DFT results

Randomly placed N atoms on Rh sites in RhSi (Pnma) (6.0 per 100 lattice sites, or 12% of the Rh sites) was studied in GGA-PBEsol (remark: many defects may have changed form on relaxing), where its smallest nearest-neighbour separation between nitrogen atoms equals 2.50 Å, its shortest N–Rh distance equals 2.09 Å, its shortest N–Si distance equals 1.71 Å, its smallest nearest-neighbour separation between rhodium atoms equals 2.71 Å, its shortest Rh–Si distance equals 2.27 Å and its smallest nearest-neighbour separation between silicon atoms equals 2.54 Å.

Within GGA-PBEsol, Ru54W36N10 (amorphous) (melt-quenched) (remark: not fully relaxed; a learned potential made the glass) is found to have a min. N–N NN distance of 2.48 Å, a minimum N–W interatomic distance of 1.93 Å, a minimum N–Ru interatomic distance of 1.94 Å, a min. W–W NN distance of 2.51 Å, a minimum W–Ru interatomic distance of 2.37 Å and a min. Ru–Ru NN distance of 2.30 Å.